Simulation summary

formula & space group & system & theory & calculated E$_{gap}$ [eV] \\
\hline
CaS2 & Immm & on the lattice of BaS2 & OFR2 & 0.78 \\